Computed values

Compound	Symmetry	System	Method	Remark	Result	experiment
ThSi2-type YSi2	I41/amd	-	r2SCAN meta-GGA	-	surface energy of the most stable facet and termination 0.56 J/m2; electron work function for the energetically most favorable surface orientation and termination 3.84 eV	-
Ga36TeSe35	P3m1	-	HSE06+D3	-	theoretical band gap E_g 1.7 eV	-
LiCdInSe3	P21	-	r2SCAN+rVV10	-	K_0 40 GPa	-
Ba6Tb2Al4O15	P2/c	-	r2SCAN meta-GGA	-	D_calc 5.79 g/cm³; ΔE vs. competing phases -35 meV per atom	-
Lu2MnS4	Fd-3m	-	r2SCAN meta-GGA	-	minimum anti-site pair energy 1.08 eV	-
Hf2MoC3	P-3m1	-	DFT-LDA	-	net magnetization 0.0 Bohr magnetons per atom	-
HfTaSe	P4/nmm	(001) facet	optB86b-vdW	-	electron work function 4.2 eV	-
Tl4Si5O12	C2/c	-	G0W0 with the Bethe-Salpeter equation (from r2SCAN)	-	theoretical E_g^opt (G0W0+BSE) 4.66 eV; G0W0-BSE energy of the first direct exciton 4.66 eV; theoretical binding energy of the exciton associated with the optical gap 0.75 eV	-
HfZr2	P6/mmm	-	r2SCAN meta-GGA	-	E_f 0.0 eV atom⁻¹	-
walstromite (BaCa2Si3O9)	-	-	r2SCAN meta-GGA	-	crystal elongation from the Wulff construction 1.125; equilibrium morphology flatness 1.77; largest {hkl} Wulff area fraction 43 %; area-weighted mean surface energy from the Wulff construction 0.62 J/m2; formation energy of a 5 nm nanoparticle -3.197 eV atom⁻¹; particle sphericity from the Wulff construction 0.82	-
La2MgNbO6	P21/c	N interstitial	r2SCAN meta-GGA	-	change in total magnetization of the cell upon insertion of one N atom -3 μ_B	-
ScRhSi2	Pnma	-	r2SCAN+rVV10	-	net magnetization 0.0 Bohr magnetons per atom	-
Mg2Ga2Se2S3	P-3m1	-	the study of doping limits (r2SCAN+rVV10, against HSE06's band edges)	-	E_CBM − E_pin for n-type doping 0.22 eV; E_pin(p-type) − E_VBM 0.59 eV	-
BaSrTa2O7	Immm	-	G0W0 with spin-orbit coupling	-	theoretical band gap E_g 4.2 eV	-
Sr3CuZr4(AsO4)8	P1	(3-21) facet	DFT (PBEsol)	perhaps lowered by a distortion	surface energy 0.5 J/m2	-
Lu2UO6	Immm	-	an optimally tuned hybrid (PBE-based, with a spin-orbit correction)	-	theoretical direct–fundamental bandgap difference (optimally tuned hybrid functional) 0.10 eV	-
molybdenum digermanide	P6222	-	DFT (PBEsol)	-	theoretical band gap E_g 0.0 eV	MoGe2 (phase not stated): band gap = 0 eV (metallic, no gap)
Ti3ZnO	Pm-3m	-	r2SCAN+rVV10	-	E_f -1.3 eV atom⁻¹	-
CaInBr3	Cmcm	(010) facet	r2SCAN+rVV10	-	electron affinity χ from a semilocal functional 2.54 eV; E_vac − E_VBM (semilocal DFT) 5.82 eV	-
Hf2ZrC2	C2/m	-	r2SCAN meta-GGA	-	E_f -0.9 eV atom⁻¹	-
Hf6Rh7Ga16	Fm-3m	(210) surface	r2SCAN meta-GGA	-	surface energy 1.6 J/m2	-
YSc3O6	P21/m	-	TASK	-	theoretical E_g^dir − E_g (TASK) 0.00 eV	-
Y2ScNi	Pnma	-	DFT (PBEsol)	-	K_0 61 GPa	-
scheelite-type praseodymium arsenate	-	(001) facet	r2SCAN meta-GGA	-	surface energy 0.9 J/m2	-